Simulation summary

With DFT-r2SCAN, we obtain for Sr3B2N4 (Fd-3m) a shear elastic modulus of 34 GPa and a Young's modulus E of 88 GPa. Calculations on CaMnF4 (P21/c) with DFT-PBEsol yield a K_0 of 67 GPa. With DFT-r2SCAN, we obtain for AcFe2Al9 (P6/mmm) a shear elastic modulus of 59 GPa and a Young's modulus E of 145 GPa. Calculations on Mn2Ni5Al (P4/mmm) with DFT-r2SCAN yield a total magnetic moment per atom of 1.29 μB/atom. Calculations on ordered ZnSn0.5Si0.5As2 (I-42m) with r2SCAN+rVV10 yield an enthalpy of formation of -0.24 eV per atom. With r2SCAN+rVV10, we obtain for SnSO4 (Pnma) a shear elastic modulus of 16 GPa and a Young's modulus E of 42 GPa. Calculations on Pd2SiSb(001) surface (P21/m) (slab: large) with RPBE yield a H adsorption energy (RPBE) of 0.44 eV, a ΔE_CO* (RPBE) of -0.29 eV and a DFT-RPBE adsorption energy of atomic hydrogen minus that of CO of 0.73 eV. With r2SCAN+D4, we obtain for Sc2ZrC2Bi2 (R-3m) a total magnetic moment per atom of 0.00 μB/atom. Calculations on Pb4Zr9N6 (P-3m1) with DFT-r2SCAN yield a V/N of 16.9 Å^3/atom. With DFT-r2SCAN, we obtain for ZnSc4Hf(AsO4)6 (Cm) a density ρ of 4.36 g/cm³, a ΔE vs. competing phases of 44 meV/atom and an energy of cohesion of 5.32 eV per atom. With DFT-r2SCAN, we obtain for LaAg2Cd8In (I41/amd) an enthalpy of formation of -0.21 eV per atom. Calculations on GeMo2O5 (C2/c) with r2SCAN+U yield an enthalpy of formation of -1.85 eV per atom.